r²SCAN+rVV10 predicts that atomic N adsorbed on diamond(100)-(2×1), with one H on each dimer atom (coverage of 0.99 × 10¹⁴ cm⁻²) (remark: at best metastable, as a reacted form is lower in r2SCAN+rVV10) has a shortest nonbonded distance from adsorbate N to surface H of 2.65 Å.
r²SCAN+rVV10 predicts that NF3 adsorbed on α-cristobalite SiO2(101) with 4.9 Si-CH3 per nm² (coverage 0.61 per nm², intact) (remark: at best metastable, as a reacted form is lower in r2SCAN+rVV10) has a shortest nonbonded distance from adsorbate N to surface H of 2.66 Å and a largest change in F-N bond length on adsorption of 0.005 Å.
r²SCAN+rVV10 gives ZrCp(NMe2)3 adsorbed on Si0.5Ge0.5(100)-(2×1), with one H on each dimer atom (molecular adsorption, coverage 0.82 nm⁻²) (remark: one random arrangement of the alloy) a shortest nonbonded distance from adsorbate N to surface H of 2.37 Å and a largest change in Zr-C bond length on adsorption of -0.017 Å.
r²SCAN+rVV10 predicts that N2 on 4H-SiC(0001) terminated by one OH group per surface Si atom (molecular adsorption, coverage 1.02 nm⁻²) (remark: an idealized termination) has a shortest nonbonded distance from adsorbate N to surface H of 2.63 Å and a largest change in N-N bond length on adsorption of 0.000 Å.
r²SCAN+rVV10 predicts that SiH3(NMe2) adsorbed on AlN(0001), with NH2 on three in four of the top Al atoms and NH3 on the rest (molecular adsorption, coverage 1.00 nm⁻²) (remark: the slab has an unscreened polarization field) has a shortest nonbonded distance from adsorbate N to surface H of 2.48 Å and a largest change in Si-N bond length on adsorption of 0.017 Å.
r²SCAN+rVV10 predicts that pyridine adsorbed on β-Si3N4(0001) with 6.0 NH2 and 6.0 NH per nm² (molecular adsorption, coverage 0.67 nm⁻²) has a shortest nonbonded distance from adsorbate N to surface H of 2.45 Å.
r²SCAN+rVV10 predicts that SiMe3(NMe2) adsorbed on Si(100)-(2×1), with one NH2 and one H on each dimer, and every NH2 on the same side of the row (molecular adsorption, coverage 0.85 nm⁻²) has a shortest nonbonded distance from adsorbate N to surface H of 2.51 Å.